{"compound": "Ag4 Ca1 Na1", "space_group": "F-43m, cubic", "method": "DFT (r2SCAN)", "B_0 [GPa]": 58}
{"compound": "In2 Li1 P1 Te2", "space_group": "P3m1, trigonal", "system": "temperature: 300", "method": "Boltzmann equation in PET-MAD, on a structure that the potential relaxed and DFT didn't", "average phonon thermal conductivity at 300 K from Boltzmann transport with an ML potential [W m-1 K-1]": 4.86, "phonon thermal conductivity in the direction of highest conductivity at 300 K from Boltzmann transport calculations with an ML potential [W m-1 K-1]": 6.30, "lowest principal lattice thermal conductivity (LTC) at 300 K from a phonon BTE calculation with a machine learning potential (MLP) [W m-1 K-1]": 1.99, "MLIP-based Boltzmann-transport lattice thermal conductivity anisotropy (highest/lowest direction) at 300 K": 3.17, "average isotopically pure lattice thermal conductivity at 300 K (BTE, machine-learning potential) [W m-1 K-1]": 4.94, "fractional contribution of the wave-like channel to κ_ph at T = 300 K from the BTE using a machine-learning potential (MLP) [%]": 0.90}
{"compound": "(101) Al1 Ba3 F1 O4 surface", "space_group": "Pnma, orthorhombic", "method": "DFT (r2SCAN)", "γ_surf [J/m^2]": 0.73}
{"compound": "Al1 La1 N2", "space_group": "C2/c, monoclinic", "method": "hybrid DFT (HSE06)", "volume per atom [Å3/atom]": 14.5}